a freestanding (-111)-oriented monoclinic ZrO$_{2}$ (P21/c) thin film with a thickness of 6 cation layers (2×1 cell, bare, doped with 1 Si for Zr per 89 Å² cell, dopants in the second cation layer) was studied in r2SCAN on r2SCAN+rVV10 geometries (remark: the same calculation in r2SCAN+rVV10 missed its lab check), where its silicon segregation energy ΔE$_{seg}$ (zero at the film center, negative = more stable) equals -0.103 eV per Si.